Computed values

C12H9ClN4Pt in C2/c
functional: r²SCAN+rVV10 shifted to the HSE06 gap
threshold energy for direct absorption of 1 per micrometer: 3.56 eV
calculated excess of the optical onset over the energy gap: 0.04 eV
threshold energy for direct absorption of 10 per micrometer: 3.63 eV
α_dir(589 nm): 0.00 per μm
ideal solar cell efficiency η (thickness L = 0.5 μm, direct absorption): 1.1 %

Cd2(AsO4)F in C2/c, no. 15
functional: r²SCAN shifted to the HSE06 gap
threshold energy for direct absorption of 1 per micrometer: 4.45 eV
calculated excess of the optical onset over the energy gap: 0.76 eV
threshold energy for direct absorption of 10 per micrometer: 5.26 eV
α_dir(589 nm): 0.00 per μm
ideal solar cell efficiency η (thickness L = 0.5 μm, direct absorption): 0.0 %

ordered NaI0.2Cl0.8 in I4/m, no. 87
functional: r²SCAN+rVV10 shifted to the HSE06 gap
threshold energy for direct absorption of 1 per micrometer: 5.76 eV
calculated excess of the optical onset over the energy gap: 0.05 eV
threshold energy for direct absorption of 10 per micrometer: 6.77 eV
α_dir(589 nm): 0.00 per μm
ideal solar cell efficiency η (thickness L = 0.5 μm, direct absorption): 0.0 %

KMoP2O7 in P21/c, no. 14
functional: r²SCAN+U shifted to the HSE06 gap
threshold energy for direct absorption of 1 per micrometer: 4.23 eV
calculated excess of the optical onset over the energy gap: 0.09 eV
threshold energy for direct absorption of 10 per micrometer: 6.06 eV
α_dir(589 nm): 0.00 per μm
ideal solar cell efficiency η (thickness L = 0.5 μm, direct absorption): 0.0 %

Pb2Mg(BO3)2 in C2/m, no. 12
functional: r²SCAN shifted to the HSE06 gap
threshold energy for direct absorption of 1 per micrometer: 4.14 eV
calculated excess of the optical onset over the energy gap: 0.42 eV
threshold energy for direct absorption of 10 per micrometer: 4.51 eV
α_dir(589 nm): 0.00 per μm
ideal solar cell efficiency η (thickness L = 0.5 μm, direct absorption): 0.0 %

Cs2Co3F8 in C2/m, no. 12
functional: r²SCAN+U shifted to the HSE06 gap
threshold energy for direct absorption of 1 per micrometer: 5.32 eV
calculated excess of the optical onset over the energy gap: 0.62 eV
threshold energy for direct absorption of 10 per micrometer: 8.29 eV
α_dir(589 nm): 0.00 per μm
ideal solar cell efficiency η (thickness L = 0.5 μm, direct absorption): 0.0 %

CsMn4Cl9 in I41/a, no. 88
functional: r²SCAN+U+rVV10 shifted to the HSE06 gap
threshold energy for direct absorption of 1 per micrometer: 5.38 eV
calculated excess of the optical onset over the energy gap: 0.09 eV
threshold energy for direct absorption of 10 per micrometer: 5.85 eV
α_dir(589 nm): 0.00 per μm
ideal solar cell efficiency η (thickness L = 0.5 μm, direct absorption): 0.0 %

C13H10NO2P in C2, no. 5
functional: r²SCAN+rVV10 shifted to the HSE06 gap
threshold energy for direct absorption of 1 per micrometer: 4.46 eV
calculated excess of the optical onset over the energy gap: 0.08 eV
threshold energy for direct absorption of 10 per micrometer: 4.84 eV
α_dir(589 nm): 0.00 per μm
ideal solar cell efficiency η (thickness L = 0.5 μm, direct absorption): 0.0 %

Cr(BF4)2 in C2/c
functional: r²SCAN+U shifted to the HSE06 gap
threshold energy for direct absorption of 1 per micrometer: 4.31 eV
calculated excess of the optical onset over the energy gap: 0.03 eV
threshold energy for direct absorption of 10 per micrometer: 9.61 eV
α_dir(589 nm): 0.00 per μm
ideal solar cell efficiency η (thickness L = 0.5 μm, direct absorption): 0.0 %

CsNaPtF6 in P312, no. 149
functional: r²SCAN shifted to the HSE06 gap
threshold energy for direct absorption of 1 per micrometer: 5.13 eV
calculated excess of the optical onset over the energy gap: 0.05 eV
threshold energy for direct absorption of 10 per micrometer: 7.63 eV
α_dir(589 nm): 0.00 per μm
ideal solar cell efficiency η (thickness L = 0.5 μm, direct absorption): 0.0 %

C7H7BrOS in P212121, no. 19
functional: r²SCAN+rVV10 shifted to the HSE06 gap
threshold energy for direct absorption of 1 per micrometer: 4.66 eV
calculated excess of the optical onset over the energy gap: 0.09 eV
threshold energy for direct absorption of 10 per micrometer: 4.74 eV
α_dir(589 nm): 0.00 per μm
ideal solar cell efficiency η (thickness L = 0.5 μm, direct absorption): 0.0 %

KNa4GaO4 in Pbca, no. 61
functional: r²SCAN shifted to the HSE06 gap
threshold energy for direct absorption of 1 per micrometer: 4.15 eV
calculated excess of the optical onset over the energy gap: 0.01 eV
threshold energy for direct absorption of 10 per micrometer: 4.60 eV
α_dir(589 nm): 0.00 per μm
ideal solar cell efficiency η (thickness L = 0.5 μm, direct absorption): 0.0 %

K5Pb2F13 in C2/m, no. 12
functional: r²SCAN shifted to the HSE06 gap
threshold energy for direct absorption of 1 per micrometer: 5.36 eV
calculated excess of the optical onset over the energy gap: 0.41 eV
threshold energy for direct absorption of 10 per micrometer: 5.65 eV
α_dir(589 nm): 0.00 per μm
ideal solar cell efficiency η (thickness L = 0.5 μm, direct absorption): 0.0 %

Ca3Se2S in P-3m1, no. 164
functional: r²SCAN+rVV10 shifted to the HSE06 gap
threshold energy for direct absorption of 1 per micrometer: 3.95 eV
calculated excess of the optical onset over the energy gap: 0.95 eV
threshold energy for direct absorption of 10 per micrometer: 4.11 eV
α_dir(589 nm): 0.00 per μm
ideal solar cell efficiency η (thickness L = 0.5 μm, direct absorption): 0.0 %

BaSrZnSe3 in Pnma
functional: r²SCAN+rVV10 shifted to the HSE06 gap
threshold energy for direct absorption of 1 per micrometer: 3.04 eV
calculated excess of the optical onset over the energy gap: 0.26 eV
threshold energy for direct absorption of 10 per micrometer: 3.59 eV
α_dir(589 nm): 0.00 per μm
ideal solar cell efficiency η (thickness L = 0.5 μm, direct absorption): 3.7 %

Ca2AcNbN4 in Pmn21, no. 31
functional: r²SCAN shifted to the HSE06 gap
threshold energy for direct absorption of 1 per micrometer: 3.41 eV
calculated excess of the optical onset over the energy gap: 0.41 eV
threshold energy for direct absorption of 10 per micrometer: 3.92 eV
α_dir(589 nm): 0.00 per μm
ideal solar cell efficiency η (thickness L = 0.5 μm, direct absorption): 1.7 %

KH3Cl4 in R-3c
functional: r²SCAN shifted to the HSE06 gap
threshold energy for direct absorption of 1 per micrometer: 7.12 eV
calculated excess of the optical onset over the energy gap: 0.05 eV
threshold energy for direct absorption of 10 per micrometer: 7.73 eV
α_dir(589 nm): 0.00 per μm
ideal solar cell efficiency η (thickness L = 0.5 μm, direct absorption): 0.0 %

Na3NpO4(OH)2·2H2O in P21/c, no. 14
functional: r²SCAN shifted to the HSE06 gap + spin-orbit coupling
threshold energy for direct absorption of 1 per micrometer: 3.39 eV
calculated excess of the optical onset over the energy gap: 0.08 eV
threshold energy for direct absorption of 10 per micrometer: 4.03 eV
α_dir(589 nm): 0.00 per μm
ideal solar cell efficiency η (thickness L = 0.5 μm, direct absorption): 1.1 %

BaZnO2 in R-3m, no. 166
functional: r²SCAN shifted to the HSE06 gap
threshold energy for direct absorption of 1 per micrometer: 4.59 eV
calculated excess of the optical onset over the energy gap: 0.71 eV
threshold energy for direct absorption of 10 per micrometer: 4.94 eV
α_dir(589 nm): 0.00 per μm
ideal solar cell efficiency η (thickness L = 0.5 μm, direct absorption): 0.0 %

Cs2RbGaO3 in C2/m, no. 12
functional: r²SCAN shifted to the HSE06 gap
threshold energy for direct absorption of 1 per micrometer: 4.48 eV
calculated excess of the optical onset over the energy gap: 0.32 eV
threshold energy for direct absorption of 10 per micrometer: 5.10 eV
α_dir(589 nm): 0.00 per μm
ideal solar cell efficiency η (thickness L = 0.5 μm, direct absorption): 0.0 %

FrRb2Br3 in P-3m1, no. 164
functional: r²SCAN+rVV10 shifted to the HSE06 gap
threshold energy for direct absorption of 1 per micrometer: 5.31 eV
calculated excess of the optical onset over the energy gap: 0.03 eV
threshold energy for direct absorption of 10 per micrometer: 6.30 eV
α_dir(589 nm): 0.00 per μm
ideal solar cell efficiency η (thickness L = 0.5 μm, direct absorption): 0.0 %

Cs2AgTaS4 in Fddd, no. 70
functional: r²SCAN+rVV10 shifted to the HSE06 gap
threshold energy for direct absorption of 1 per micrometer: 3.65 eV
calculated excess of the optical onset over the energy gap: 0.16 eV
threshold energy for direct absorption of 10 per micrometer: 3.89 eV
α_dir(589 nm): 0.00 per μm
ideal solar cell efficiency η (thickness L = 0.5 μm, direct absorption): 0.7 %

CsBrF4 in Immm, no. 71
functional: r²SCAN shifted to the HSE06 gap
threshold energy for direct absorption of 1 per micrometer: 5.57 eV
calculated excess of the optical onset over the energy gap: 0.40 eV
threshold energy for direct absorption of 10 per micrometer: 6.68 eV
α_dir(589 nm): 0.00 per μm
ideal solar cell efficiency η (thickness L = 0.5 μm, direct absorption): 0.0 %

Fe-1212 (Sr2YCu2FeO7) in Ima2, no. 46
functional: r²SCAN+U shifted to the HSE06 gap
threshold energy for direct absorption of 1 per micrometer: 3.18 eV
calculated excess of the optical onset over the energy gap: 0.37 eV
threshold energy for direct absorption of 10 per micrometer: 3.24 eV
α_dir(589 nm): 0.00 per μm
ideal solar cell efficiency η (thickness L = 0.5 μm, direct absorption): 2.6 %